Simulation summary

Y$_{6}$Mg$_{2}$ON (Fm$\bar{3}$m) was studied in DFT-r2SCAN, where its 4d-projected local density of states at the Fermi level per eV per yttrium atom equals 0.62, its 2p-projected local density of states at the Fermi level per eV per oxygen atom equals 0.011 and its 2p-projected local density of states at the Fermi level per eV per nitrogen atom equals 0.019. Ba4Sr15Mg (P4/mmm) was studied in DFT-r2SCAN, where its enthalpy of formation equals 0.01 eV per atom. Within DFT-HSE06, RbCaBi (P4/nmm) is found to have a calculated smallest valence-to-conduction band separation at the same k-point of 1.63 eV, a calculated energy gap including spin-orbit interaction of 1.13 eV and a calculated minimum direct band gap with spin-orbit coupling of 1.18 eV. Within DFT-r2SCAN, CaYRu$_{2}$Si$_{4}$ (Pm) (remark: metallic, and in good metals electrons carry most of the heat) is found to have a Pugh's ratio B/G of 2.13, a longitudinal speed of sound of 6.34 km/s, a shear-wave speed c$_{s}$ of 3.40 km/s, an average sound velocity of 3.80 km/s, a Debye temperature of 433 K and a lower limit of lattice thermal conductivity of 1.1 W m-1 K-1. Within DFT-HSE06, C$_{8}$H$_{8}$N$_{2}$OS (P$\bar{1}$) is found to have a calculated smallest valence-to-conduction band separation at the same k-point of 3.73 eV and a calculated energy gap including spin-orbit interaction of 3.69 eV. Within DFT-r2SCAN, W$_{2}$Rh$_{9}$Cu (P4/mmm) is found to have a Fermi-level density of states of 0.60 per eV per atom. Within DFT-r2SCAN, the 119Sn Mössbauer spectrum of ZrSn2 (P6222) is found to have a Sn isomer shift δ (vs. CaSnO$_{3}$ or SnO$_{2}$) of 2.02 mm/s, a tin quadrupole splitting Δ of 1.11 mm/s, an electric field gradient V$_{zz}$ at Sn of -12.5 ×10²¹ V/m² and an asymmetry parameter η of the Sn EFG tensor of 0.68. CsRbNbF$_{6}$ (P$\bar{3}$1c) was studied in DFT-r2SCAN, where its net magnetization equals 0.061 T. CaRhPt (Imma) was studied in DFT-r2SCAN, where its modulus of rigidity equals 69.9 GPa, its Young's modulus equals 181 GPa, its Poisson's ratio σ equals 0.29, its crystal density equals 10.4 g cm⁻³, its bulk modulus (K) equals 145 GPa and its universal anisotropy equals 0.29. Within DFT-r2SCAN, Y$_{2}$Ru$_{3}$RhSi$_{4}$ (P$\bar{4}$m2) is found to have a shortest Ru–Si bond length of 2.36 Å, a shortest Rh–Si bond length of 2.38 Å and a shortest Y–Ru bond length of 3.15 Å. La5Pd2Pt5 (C2/m) was studied in DFT-r2SCAN, where its per-atom electron population of the occupied Pt(5d) states equals 9.0 and its band center ε_5d − E$_{F}$ of occupied Pt states equals -3.26 eV. Within DFT-r2SCAN, VFeSb (F-43m) is found to have a real permittivity ε′ at 633 nm of 14 and an imaginary part of the dielectric function at 633 nm of 14.